Simulation summary

formula; case; method; remark; result
Si(100)-(2×1), with one H on each dimer atom; band of the umbrella of CH3 bonded to N (3 modes per cell) at the reacting site after the step Si-H* + Hf(NEtMe)4 → Si-Hf(NEtMe)3* + HNEtMe, 1.2 nm² cell; DFT-PBEsol; "not checked against measurements; the product may have lower forms; rough, from few k-points"; infrared band strength per cell, summed over the two in-plane axes 42 km/mol
amorphous SiO2 with a surface OH density of 4.1 nm⁻²; "band of the Si-O stretch of OH bonded to Si (mixed with the motion of the slab's own bonds; 4 modes per cell) at the reacting site before the step O-H* + SiMe2(NMe2)2 → O-SiMe(NMe2)2* + CH4, A_cell = 1.5 nm²"; DFT-PBEsol; "not checked against measurements; one small patch, and a learned potential made the glass"; IR intensity per cell with the field normal to the surface 230 km/mol
β-Si3N4(10-10) with NH2 and NH coverages of 4.5 and 4.5 nm⁻²; band of the symmetric N-H stretch of hydrogen-bonded NH2 bonded to Si (6 modes per cell), A_cell = 1.3 nm²; r2SCAN+rVV10; not checked against measurements; IR intensity per cell with the field normal to the surface 15 km/mol